Simulation summary

We ran GFN1-xTB (tight binding) on P on the Ge site (site 2 of 5) in orthorhombic C1 Ge7 [#25] (doped with 7.14% phosphorus) and found that its mean density of states in a window of roughly ±0.4 eV centred on EF is 0.156 states/eV per atom.
We ran rSCAN on cubic Zr-Ir compound Zr3Ir [#223] and found that its mean density of states in a window of roughly ±0.4 eV centred on EF is 1.154 states/eV per atom.
We ran DFT-LDA on Cd on the Pd site (next to 5 Pd and 5 Ti) in tetragonal Ti-Pd compound Ti3Pd5 [#123] (doped with 20% cadmium) and found that its mean density of states in a window of roughly ±0.4 eV centred on EF is 0.960 states/eV per atom.
When As on the Ge site (7-fold site) in orthorhombic platinum germanide Pt3Ge2 [#63] (substituted fraction x = 1/12) is calculated with DFT (r2SCAN), the mean density of states in a window of roughly ±0.4 eV centred on EF is 0.373 states/eV per atom.
When a neutral Au-on-Nb antisite defect in orthorhombic Nb-Ru-Au compound NbRuAu [#63] (supercell of 36 atoms) is calculated with DFT (r2SCAN), the mean density of states in a window of roughly ±0.4 eV centred on EF is 0.474 states/eV per atom.
When Hf on the La site (16-fold site) in monoclinic La-Ir-Pt compound La3Ir7Pt2 [#12] (substituted fraction x = 1/9) is calculated with mBEEF, the mean density of states in a window of roughly ±0.4 eV centred on EF is 0.778 states/eV per atom.
We ran hybrid DFT (HSE06) on Ni on the Al site (10-fold site) in orthorhombic Zr-Al compound Zr2Al3 [#43] (substituted fraction x = 1/18) and found that its mean density of states in a window of roughly ±0.4 eV centred on EF is 0.478 states/eV per atom.
When tetragonal Sr-Zn-Bi compound Sr8ZnBi5 [#82] is calculated with DFT (PBEsol), the mean density of states in a window of roughly ±0.4 eV centred on EF is 0.410 states/eV per atom.
When Fe on the Mn site in L10 manganese aluminum (substituted fraction x = 1/16) is calculated with DFT (r2SCAN), the mean density of states in a window of roughly ±0.4 eV centred on EF is 0.511 states/eV per atom, the spin polarisation of the electronic states near the Fermi level is -37.82 % and the largest atomic spin magnetic moment is 2.977 μB.
When Ga substituting for Al (next to 9 Al and 3 Ni) in NiAl [P-3m1] (1 in 27) is calculated with DFT (PBEsol), the mean density of states in a window of roughly ±0.4 eV centred on EF is 1.060 states/eV per atom.
We ran AM05 on a neutral Ir-on-Zr antisite in Zr2Ir3PtSi4 [P-4m2] (40-atom cell) and found that its mean density of states in a window of roughly ±0.4 eV centred on EF is 0.429 states/eV per atom.
We ran DFT (PBEsol) on fcc metallic silver and found that its mean density of states in a window of roughly ±0.4 eV centred on EF is 0.262 states/eV per atom.
We ran hybrid DFT (HSE06) on vanadium on the W site in tetragonal Ge1 Si3 Ta1 W1 [#99] (substituted fraction x = 1/4) and found that its mean density of states in a window of roughly ±0.4 eV centred on EF is 0.212 states/eV per atom.
We ran r2SCAN+SOC on a neutral La vacancy defect in tetragonal La-Zn-Al compound La2Zn5Al3 [#115] (supercell of 40 atoms) and found that its mean density of states in a window of roughly ±0.4 eV centred on EF is 0.424 states/eV per atom.
When O on the N site in monoclinic zirconium indium nitride Zr2InN [#11] (substituted fraction x = 1/8) is calculated with DFT (r2SCAN), the mean density of states in a window of roughly ±0.4 eV centred on EF is 0.519 states/eV per atom.
We ran DFT (r2SCAN) on a neutral C vacancy defect (site 3 of 3) in rhombohedral titanium niobium aluminum carbide Ti3Nb2Al2C3 [#160] (supercell of 40 atoms) and found that its mean density of states in a window of roughly ±0.4 eV centred on EF is 0.413 states/eV per atom.
We ran hybrid DFT (HSE06) on Rh on the Fe site in tetragonal iron digermanide [#140] (substituted fraction x = 1/8) and found that its mean density of states in a window of roughly ±0.4 eV centred on EF is 0.259 states/eV per atom, its spin polarisation of the electronic states near the Fermi level is 3.95 %, its total spin moment per cell is 14.74 μB and its largest atomic spin magnetic moment is 2.602 μB.
When a neutral native La interstitial in tetragonal La-Zn-Al compound LaZn2Al2 [#139] (supercell of 25 atoms) is calculated with DFT (PBEsol), the mean density of states in a window of roughly ±0.4 eV centred on EF is 0.391 states/eV per atom.
We ran r2SCAN+SOC on In on the Au site in rhombohedral Sr-Au compound Sr3Au2 [#148] (substituted fraction x = 1/12) and found that its mean density of states in a window of roughly ±0.4 eV centred on EF is 0.685 states/eV per atom.
We ran DFT (PBEsol) on Zn on the Fe site (site 1 of 4) in tetragonal Fe-Co-Pt compound Fe9CoPt2 [#123] (substituted fraction x = 1/18) and found that its mean density of states in a window of roughly ±0.4 eV centred on EF is 0.803 states/eV per atom, its spin polarisation of the electronic states near the Fermi level is -35.43 %, its total spin moment per cell is 49.49 μB and its largest atomic spin magnetic moment is 2.789 μB.
When rhombohedral titanium tantalum niobium carbide Ti3TaNb3C7 [#160] is calculated with r2SCAN-L, the mean density of states in a window of roughly ±0.4 eV centred on EF is 0.310 states/eV per atom.
We ran HISS on a neutral Au-on-Pd antisite (next to 10 Au and 2 Pd) in Pd3Au7 [C2/m] (30-atom cell) and found that its mean density of states in a window of roughly ±0.4 eV centred on EF is 0.234 states/eV per atom.
When a neutral Al vacancy in ScAl2P3 [P-6m2] (24-atom cell) is calculated with DFT (r2SCAN), the mean density of states in a window of roughly ±0.4 eV centred on EF is 0.450 states/eV per atom.
We ran DFT (PBEsol) on tetragonal Yb-Pb compound YbPb [#123] (remark: doubtful) and found that its mean density of states in a window of roughly ±0.4 eV centred on EF is 3.971 states/eV per atom.
We ran hybrid DFT (HSE06) on Ti on the Mo site in cubic V-Mo compound V3Mo [#225] (substituted fraction x = 1/8) and found that its mean density of states in a window of roughly ±0.4 eV centred on EF is 1.070 states/eV per atom.
When W on the vanadium site in trigonal tantalum vanadium molybdenum carbide Ta2VMoC2 [#156] (substituted fraction x = 1/4) is calculated with N12, the mean density of states in a window of roughly ±0.4 eV centred on EF is 0.425 states/eV per atom.
We ran DFT-LDA on orthorhombic Ca-Pd-Cd compound CaPdCd [#62] and found that its mean density of states in a window of roughly ±0.4 eV centred on EF is 0.421 states/eV per atom.
When Sb on the vanadium site in hexagonal S2 Te2 V1 W1 [#187] (substituted fraction x = 1/4) is calculated with DFT (PBEsol), the mean density of states in a window of roughly ±0.4 eV centred on EF is 0.514 states/eV per atom, the spin polarisation of the electronic states near the Fermi level is 2.74 %, the total spin moment per cell is 2.811 μB and the largest atomic spin magnetic moment is 0.991 μB.
We ran r2SCAN+rVV10 on Si on the Ga site (4-fold site) in orthorhombic Sr-Fe-Ga compound SrFeGa4 [#51] (substituted fraction x = 1/16) and found that its mean density of states in a window of roughly ±0.4 eV centred on EF is 0.393 states/eV per atom, its spin polarisation of the electronic states near the Fermi level is -33.95 % and its largest atomic spin magnetic moment is 2.002 μB.
We ran optPBE-vdW on a neutral W-on-Hf antisite defect in tetragonal Hf-W-Ga compound Hf2WGa2 [#127] (supercell of 30 atoms) and found that its mean density of states in a window of roughly ±0.4 eV centred on EF is 0.504 states/eV per atom.
When orthorhombic Cu3 O3 S2 Sr2 [#44] is calculated with DFT (PBEsol), the mean density of states in a window of roughly ±0.4 eV centred on EF is 0.489 states/eV per atom.
We ran hybrid DFT (HSE06) on Se substituting for P in Ti4P3 [I-43d] (1 in 12) and found that its mean density of states in a window of roughly ±0.4 eV centred on EF is 0.521 states/eV per atom.